Calculated properties

## wurtzite BeO, ruthenium in an interstitial position
r²SCAN with HSE06 band edges results
remark: a lower state may be missing; less sure for a partly filled d or f shell; the host's gap may be too narrow
transition level ε(+/0) measured from the VBM: 5.90 eV
transition level ε(+/0) measured down from the CBM: 3.66 eV
transition level ε(0/−) measured from the VBM: 6.37 eV
transition level ε(0/−) measured down from the CBM: 3.20 eV
transition level ε(−/2−) measured from the VBM: 7.11 eV
transition level ε(−/2−) measured down from the CBM: 2.46 eV

## 4H-SiC (P63mc), vacancy of C next to a vacancy of C, in its lowest form at each charge
HSE06 results
remark: not checked against measurements
transition level ε(2+/+) measured from the VBM: 1.35 eV
pressure coefficient of the (+2/+1) transition level relative to the valence band maximum: -5 meV/GPa
rate of change with pressure of EC − ET for the (+2/+1) level: 8 meV/GPa